Calculated properties

| Formula | Functional | Shear elastic modulus [GPa] | E-modulus [GPa] |
|---|---|---|---|
| betaII-FeLi2SiO4 | r²SCAN+U | 48 | 124 |